DFT results

PBE+D4 gives monoclinic ordered Ga<sub>0.25</sub>Al<sub>0.75</sub>N [Pm, No. 6] (under biaxial strain of -1% in the (010) plane) a directionally averaged hole effective mass (harmonic mean) of 0.678 m_e.
mBJ predicts that orthorhombic Cd3 Mg4 O7 [Imm2, No. 44] (ε = +1% along [010], all other strain components zero) has a directionally averaged hole effective mass (harmonic mean) of 1.800 m_e.
PBEsol predicts that CdBe3F8 [C2/m] has a directionally averaged hole effective mass (harmonic mean) of 3.026 m_e.
LAK gives rhombohedral Cu2 O6 Sn1 W1 [R-3, No. 148] (remark: doubtful) a directionally averaged hole effective mass (harmonic mean) of 4.268 m_e.
r2SCAN+rVV10 gives rock-salt CsF [Fm-3m] (at 3 GPa) a directionally averaged hole effective mass (harmonic mean) of 1.580 m_e.
PBEsol predicts that spinel Zn<sub>2</sub>SiO<sub>4</sub> (cell parameters taken from Ni<sub>2</sub>SiO<sub>4</sub>) has a directionally averaged hole effective mass (harmonic mean) of 1.103 m_e.
PBEsol predicts that CSiO4 [I41md] (+2.4% uniaxial strain along [110]) has a directionally averaged hole effective mass (harmonic mean) of 2.328 m_e, a strain energy per atom of 1.539 meV/atom and a uniaxial stress σ (positive in tension) of 2.391 GPa.
LDA gives rhombohedral Bi1 Li2 O6 Sb1 [R3, No. 146] a directionally averaged hole effective mass (harmonic mean) of 3.266 m_e.